According to rev-vdW-DF2, SiH2I2 adsorbed on Ru(0001), with a quarter layer of O in hcp hollows (2×2) (coverage 0.99 per nm², intact) (remark: at best metastable, as a reacted form is lower in r2SCAN+rVV10) has a shortest adsorbate–surface I–Ru distance of 2.69 Å.